trigonal HgBiAs [P3m1, trigonal] | r²SCAN | calculated band gap: 0.00 eV
orthorhombic Rb₂ZrAs₂ [Ibam, orthorhombic] | r²SCAN | density: 3.68 g/cm³ | energy above competing phases: -23 meV/atom | cohesive energy: 3.45 eV/atom
orthorhombic Ca₂ZrO₄(111) slab [Pbam, orthorhombic] | r²SCAN | surface energy: 1.17 J/m²
rhombohedral Sn₃Sb₄ [R3̄m, rhombohedral] | r2SCAN+rVV10 | formation energy: 0.01 eV per atom